Calculated properties

WPI (P-6m2); DFT (LDA); atomic volume: 19.6 A^3/atom